DFT results

* amorphous HfO2 with 6.7 OH per nm², reaction O-H* + ZnEt2 → O-ZnEt* + C2H6 (ZnEt2 = diethylzinc), 1.19 nm² cell, gas at 10 Pa: transition-state theory on ωB97M-V//r²SCAN+rVV10 (remark: r2SCAN+rVV10 missed its lab check on sticking probabilities; one patch of a glass that a learned potential made) Arrhenius activation energy E_a with the adsorbed state as initial state, T = 250 °C 0.73 eV, base-10 logarithm of the unimolecular rate constant from the adsorbed state in s⁻¹ at 250 °C 5.0, log10 of the reverse rate constant in s⁻¹ at 250 °C -5.1, lg of the reactive collision probability at the surface at 250 °C -2.6